Computed values

| Formula | System | Method | Remark | log10(reaction probability per collision from the gas) at 300 °C, site blocking by the layer ignored |
|---|---|---|---|---|
| Si3H8* → SiH3SiHSiH3* + H* on NiSi(111) (Ni/Si-terminated) with 1.9 nm⁻² of preadsorbed acetylacetonate | 1.54 nm² cell, acac: acetylacetonate | harmonic transition-state theory on RPBE//rev-vdW-DF2 | any barrier to entering the layer is left out | -12.7 |
| elementary step Rh(acac)3* → Rh(acac)2* + acac* on Rh(111) with 5.7 CO nm⁻² preadsorbed | 1.57 nm² cell, acac: acetylacetonate | harmonic transition-state theory on RPBE//rev-vdW-DF2 | the saddle has no imaginary mode on a rigid slab; any barrier to entering the layer is left out; DFT didn't follow the whole path; may be too fast, as any rise to the separated fragments isn't counted | -45.4 |
| the reaction Ru(acac)2(CO)2* → Ru(acac)2(CO)* + CO* on Ru(10-15) precovered with 1.2 acac per nm² | 1.69 nm² cell, acac: acetylacetonate | harmonic transition-state theory on optB88-vdW//rev-vdW-DF2 | the same calculation in rev-vdW-DF2 missed its lab check on clean surfaces' barriers; any barrier to entering the layer is left out; may be too fast, as any rise to the separated fragments isn't counted | 0.0 |
| reaction Al(CH3)2Cl* → Al(CH3)2* + Cl* on Al-terminated RuAl(100) precovered with 2.5 Me-amd per nm² | 1.61 nm² cell, Me-amd: N,N'-dimethylacetamidinate | harmonic transition-state theory on r2SCAN+rVV10//rev-vdW-DF2 | the same calculation in rev-vdW-DF2 missed its lab check on clean surfaces' barriers; the saddle has no imaginary mode on a rigid slab; the layer rearranges into a higher form than its reference, and a lower one may exist; any barrier to entering the layer is left out; may be too fast, as any rise to the separated fragments isn't counted | 0.0 |
| loss of one I atom from adsorbed MoO2I2 to the Mo(321) surface, leaving MoO2I* and I*, at a NH precoverage of 12.6 per nm² | periodic surface cell of 1.11 square nanometres | harmonic transition-state theory on r2SCAN+rVV10//rev-vdW-DF2 | the same calculation in rev-vdW-DF2 missed its lab check on clean surfaces' barriers; may be too fast, as any rise to the separated fragments isn't counted | 0.0 |
| reaction Ir(CH2CHCHCH2)(Cp)* → Ir(CH2CHCHCH2)* + (Cp)* on Ir(111) precovered with 5.6 CO per nm² | periodic surface cell of 1.61 square nanometres | harmonic transition-state theory on rev-vdW-DF2 | this method missed its lab check on clean surfaces' barriers; any barrier to entering the layer is left out; the saddle is mainly another motion than the bond's breaking; may be too fast, as any rise to the separated fragments isn't counted | -5.1 |
| SiH3N(CH3)2* dissociation to SiH2N(CH3)2* + H* on the (111) face of Si-terminated CoSi2 carrying 0.7 diisopropyl-diazabutadiene per nm² | 1.49 nm² cell, iPr-dad: 1,4-diisopropyl-1,4-diazabutadiene | harmonic transition-state theory on r2SCAN+rVV10//rev-vdW-DF2 | the same calculation in rev-vdW-DF2 missed its lab check on clean surfaces' barriers; any barrier to entering the layer is left out; the saddle is mainly another motion than the bond's breaking; may be too fast, as any rise to the separated fragments isn't counted | -1.4 |
| WOCl4* → WCl4* + O* on the Si-terminated tetragonal WSi2(112) surface with 4.8 CH3/nm² preadsorbed | periodic surface cell of 1.24 square nanometres | harmonic transition-state theory on RPBE//rev-vdW-DF2 | may be too fast, as any rise to the separated fragments isn't counted | -25.5 |
| the reaction TiCl4* → TiCl3* + Cl* on Si-terminated C54-TiSi2(111) precovered with 8.8 CH3 per nm² | 1.36 nm² cell | harmonic transition-state theory on optB88-vdW//rev-vdW-DF2 | the same calculation in rev-vdW-DF2 missed its lab check on clean surfaces' barriers; the surface itself rearranges; may include a further rebuilding of the surface; may be too fast, as any rise to the separated fragments isn't counted | -12.1 |